Calculated properties

r2SCAN+U run on Mg4CoO5 [P-1] finished: Néel temperature TN = 3.8 K, mean-field ordering temperature = 28 K, θCW = 22 K, energy width of the spin-wave spectrum = 9.4 meV, maximum spin wave speed c_max = 0.40 km s⁻¹, lowest magnon velocity = 0.14 km s⁻¹